Simulation summary

bare Si(100), with buckled dimers (p(2×2)), band of the symmetric C-H stretch of CH2 bonded to C and N (the higher in wavenumber of 2 such; one mode per cell) at the reacting site after the step Hf(NEtMe)4 → Hf(NEtMe)3* + NEtMe*, 1.2 nm² cell / rev-vdW-DF2 (remark: the product may have lower forms) / harmonic wavenumber: 2882 cm-1